According to PBEsol on HSE06 geometries, substitutional Cr in diamond cubic Si (charge 0, spin 1, about Td symmetry, nucleus: Si with 4 Si at 2.35 to 2.36 Å, 3.87 Å from the atom with the most spin, mean of 12 alike) (remark: may be spin-contaminated) has a net unpaired spin inside the atomic Voronoi polyhedron of -0.004 electrons. According to HSE06 hybrid DFT, an oxygen divacancy (V_O–V_O) in HfO2 (space group Pca2_1) (charge -1, spin 1/2, on the O site with 4 Hf at a mean 2.18 Å and the O site with 4 Hf at a mean 2.18 Å, about C1 symmetry, nucleus: Hf with 6 O at 2.06 to 2.22 Å, 3.4 Å from the atom with the most spin) (remark: this charge is never the stable one; the electron may be partly the host's own) has a net unpaired spin inside the atomic Voronoi polyhedron of 0.043 electrons, an integrated p spin density inside the atomic PAW sphere of 0.001 electrons and an integrated d spin density inside the atomic PAW sphere of 0.029 electrons.